K2HgSnSSe3 (Cm) was studied in PBEsol, where its formation energy equals -0.68 eV/atom.